DFT results

compound	symmetry	system	method	remark	result
rhombohedral AgCl3Mg	No. 148	-	PET-OMAD-S (machine-learned potential)	-	compression modulus 44 GPa
orthorhombic C2GeSi7	No. 44	-	r²SCAN-L	-	DOS within ~0.2 eV of E_F 0.053 states/eV per atom
Nb3Mo13	Amm2	at 20 GPa	PET-OMAD-S (machine-learned potential)	-	volume per atom 15 Å³/atom
MnPd5As	P4/mmm	-3% biaxial strain in the (001) plane, other dimensions held	PBEsol	not the ground state	average nearest-neighbor distance 2.509 angstrom; shortest Pd–neighbor distance in the first coordination shell 2.433 angstrom; maximum first-shell bond length around palladium 3.022 angstrom
Pt8SbP2	C2/m	-	r2SCAN	-	volume per atom 16 Å³/atom
hexagonal CeGeZn	No. 194	-	PBEsol+SOC	-	calculated band gap 0.0 eV
monoclinic C2H12Ga2N2	No. 14	under 2 GPa pressure	rVV10	doubtful	harmonic mean of the directional hole effective masses 2.200 m₀
TiFeCoIn	F-43m	-	MACE-MPA-0 (machine-learned potential)	-	volume per atom 14 Å³/atom